DFT results

1. Ti2MnIn (Cmmm): WC mean density of states in a window of roughly ±0.4 eV centred on EF 0.609 states/eV per atom
2. SrCaAg2P2 (P-3m1): DFT-r2SCAN (remark: doubtful) average electron effective mass 0.98 m₀
3. PtNi3O6 (R3): TM maximum local spin moment 1.477 μ_B
4. Cu3Au-type Ni3Sn, -1.5% isotropic strain within the (001) plane: PET-MAD-S 1.6 (machine-learned potential) strain energy Es 4.629 meV atom⁻¹, average in-plane stress (σxx + σyy)/2 (tensile > 0) -4.100 GPa
5. K2SbO3F (I4mm): DFT-PBEsol bulk modulus B 70 GPa
6. AgBi3O6 (P2/m): DFT-PBEsol cell volume per atom 15.1 Å^3/atom
7. K2LiSb (R3m): TASK average electron effective mass 0.30 m₀
8. MgY2Al (Fm-3m): DFT-r2SCAN bulk modulus B 57 GPa
9. CsRbCa2Sb2 (P4mm): MS0 ΔEf -0.86 eV/atom
10. ZrMn2O6 (P-31m): AM05+U+SOC (remark: not the ground state) maximum local spin moment 3.049 μ_B, maximum absolute site-resolved orbital moment m_orb 0.020 μ_B
11. MgSbSe2Br (C2/m): DFT-HSE06 (remark: without LO-TO splitting) maximum zone-center phonon frequency (no LO-TO splitting) 271 cm-1
12. MnPd2In (Fm-3m), at p = 10 GPa: DFT-HSE06 mean density of states in a window of roughly ±0.2 eV centred on EF 0.325 states/eV per atom, spin polarisation of the electronic states near the Fermi level -13.20 %, maximum local spin moment 4.445 μ_B [expt.: MnPd2In (cubic, Fm-3m) at ambient pressure: ordered moment 4.3 μB (for Mn, 4.2 K)]
13. ZrSe2 (R-3m): rVV10 minimum optical phonon frequency ω_min at the Γ point (imaginary modes negative) 90.14 cm-1
14. 1T-silicon ditelluride, under uniaxial strain of +2% in the [11-20] direction, other dimensions fixed: r²SCAN+D3(BJ) mean nearest-neighbour distance 2.714 Å, min. Si–1NN distance 2.714 Å, d_max from Si to its first coordination shell 2.726 Å
15. K2Li2ThS4 (C2/m): r²SCAN+D4+SOC (remark: doubtful) average electron effective mass 0.96 m₀
16. In4AlN5 (R3m): DFT-PBEsol modulus of rigidity (Hill average) 57.76 GPa, VRH Young's modulus 152.9 GPa, elastic stiffness constant C11 235.2 GPa, elastic stiffness constant C12 101.7 GPa, elastic stiffness constant C13 87.26 GPa, elastic stiffness constant C33 281.8 GPa
17. Al5In3 (Amm2): DFT-HSE06 ΔEf 0.18 eV/atom
18. BaY2S2Se2 (Cccm): r²SCAN0 theoretical direct gap Eg,dir 4.204 eV
19. In2GaAlAs3P (Cm), +1% biaxial strain in the (001) plane: DFT-HSE06 d_max from In to its first coordination shell 2.662 Å, (001) out-of-plane strain -0.793 %
20. BaSrHgSb2 (Cmc21): DFT-r2SCAN lattice constant a 4.838 Å, length of lattice vector b 18.65 Å, length of lattice vector c 7.880 Å, theoretical density 6.250 g/cm^3, mean nearest-neighbour distance 3.113 Å
21. In2Ga2P3Bi (Cmm2): DFT-r2SCAN minimum optical phonon frequency ω_min at the Γ point (imaginary modes negative) 50.93 cm-1, lattice thermal conductivity at room temperature, averaged over x, y and z 12.15 W/m-K, isotropic average of the lattice thermal conductivity tensor at room temperature in the absence of isotopic disorder 12.25 W/m-K
22. Ti3Mo2Si2C7 (R3m): SevenNet-l3i5 (machine-learned potential) ΔEf 0.01 eV/atom
23. Lu2YBiO6 (R3): DFT-r2SCAN cell volume per atom 14.5 Å^3/atom
24. alpha-tellurium dioxide (P41212), (110) plane strained biaxially by -3%, remaining dimensions unchanged: DFT-r2SCAN mean nearest-neighbour distance 1.890 Å, min. O–1NN distance 1.889 Å, d_max from O to its first coordination shell 2.127 Å